| Crystal | Symmetry | Method | Result |
|---|---|---|---|
| Cu1 In1 Sc1 | P-62m | r²SCAN | average net Bader charge per Sc atom 1.52 e; average net Bader charge per Cu atom -1.06 e; average net Bader charge per In atom -0.46 e |
| Nb2 Ni1 Si2 | C2/m | r²SCAN | average net Bader charge per Nb atom 1.04 e; average net Bader charge per Ni atom -0.93 e; average net Bader charge per Si atom -0.57 e |
| C7H11NO5 | P-1 | r2SCAN+rVV10 | average net Bader charge per C atom 0.53 e; average net Bader charge per H atom 0.36 e; average net Bader charge per O atom -1.27 e; average net Bader charge per N atom -1.34 e |
| ErRh4B4 | P42/nmc | r²SCAN | average net Bader charge per Er atom 1.79 e; average net Bader charge per Rh atom -0.34 e; average net Bader charge per B atom -0.11 e |
| Cr1 Rh6 V1 | P-6m2 | r²SCAN | average net Bader charge per V atom 1.28 e; average net Bader charge per Cr atom 1.01 e; average net Bader charge per Rh atom -0.38 e |
| La5AlGe2 | I4/mcm | r²SCAN | average net Bader charge per La atom 1.03 e; average net Bader charge per Al atom -1.88 e; average net Bader charge per Ge atom -1.64 e |
| Cu1 Nb1 Ta1 Te4 | Pm | r²SCAN | average net Bader charge per Cu atom 0.21 e; average net Bader charge per Ta atom 1.16 e; average net Bader charge per Nb atom 1.07 e; average net Bader charge per Te atom -0.61 e |
| RbPbMoO5 | C2/c | r²SCAN | average net Bader charge per Rb atom 0.89 e; average net Bader charge per Pb atom 1.78 e; average net Bader charge per Mo atom 2.68 e; average net Bader charge per O atom -1.07 e |
| magnesium cobalt pyrophosphate (MgCoP2O7) | P-1 | r2SCAN+U | average net Bader charge per Mg atom 1.79 e; average net Bader charge per Co atom 1.49 e; average net Bader charge per P atom 3.89 e; average net Bader charge per O atom -1.58 e |
| Pd1 Si3 V12 | Pmmm | r²SCAN | average net Bader charge per V atom 0.52 e; average net Bader charge per Pd atom -1.85 e; average net Bader charge per Si atom -1.48 e |
| Ba1 Nb1 S3 | Pm-3m | r²SCAN | average net Bader charge per Ba atom 1.56 e; average net Bader charge per Nb atom 1.91 e; average net Bader charge per S atom -1.16 e |
| I5 P1 Y4 | C2/m | r2SCAN+rVV10 | average net Bader charge per Y atom 1.62 e; average net Bader charge per P atom -2.50 e; average net Bader charge per I atom -0.79 e |
| Ba2 P1 Rh1 | Amm2 | r2SCAN+rVV10 | average net Bader charge per Ba atom 1.13 e; average net Bader charge per Rh atom -0.99 e; average net Bader charge per P atom -1.27 e |
| Fe3 Ir1 | P4/mmm | r²SCAN | average net Bader charge per Fe atom 0.38 e; average net Bader charge per Ir atom -1.13 e |
| Cu1 Rh14 Zn1 | P4/mmm | r²SCAN | average net Bader charge per Rh atom -0.05 e; average net Bader charge per Cu atom 0.24 e; average net Bader charge per Zn atom 0.51 e |
| Ni1 Pt1 Rh6 | C2/m | r²SCAN | average net Bader charge per Ni atom 0.26 e; average net Bader charge per Rh atom 0.01 e; average net Bader charge per Pt atom -0.31 e |
| Ca4 Mg1 | I4/m | r²SCAN | average net Bader charge per Ca atom 0.84 e; average net Bader charge per Mg atom -3.37 e |
| Co2 Sc2 Sn1 | Cmmm | r²SCAN | average net Bader charge per Sc atom 1.50 e; average net Bader charge per Co atom -0.99 e; average net Bader charge per Sn atom -1.01 e |
| KNa2RhBr6 | R3 | r2SCAN+rVV10 | average net Bader charge per K atom 0.84 e; average net Bader charge per Na atom 0.87 e; average net Bader charge per Rh atom 0.77 e; average net Bader charge per Br atom -0.56 e |
| Ag1 Ca1 Ga1 | P-6m2 | r²SCAN | average net Bader charge per Ca atom 1.39 e; average net Bader charge per Ag atom -0.84 e; average net Bader charge per Ga atom -0.55 e |
| Ba2 Fe1 Sb1 Se5 | Pnma | r2SCAN+rVV10 | average net Bader charge per Ba atom 1.48 e; average net Bader charge per Fe atom 0.97 e; average net Bader charge per Sb atom 1.01 e; average net Bader charge per Se atom -0.99 e |
| Fe1 Ir1 Rh2 | Cm | r²SCAN | average net Bader charge per Fe atom 0.72 e; average net Bader charge per Rh atom -0.17 e; average net Bader charge per Ir atom -0.38 e |
| C17H10Br2O4S | P-1 | r2SCAN+rVV10 | average net Bader charge per C atom 0.09 e; average net Bader charge per H atom 0.11 e; average net Bader charge per O atom -1.29 e; average net Bader charge per S atom 2.65 e; average net Bader charge per Br atom -0.06 e |
| Cr2 Mn1 Pd9 | P4/mmm | r²SCAN | average net Bader charge per Cr atom 1.02 e; average net Bader charge per Mn atom 0.99 e; average net Bader charge per Pd atom -0.34 e |